Simulation summary

We ran optB88-vdW on Ge$_{2}$Mo$_{3}$Sn (P3m1) and found that its total magnetic moment per atom is 0.2 Bohr magnetons per atom.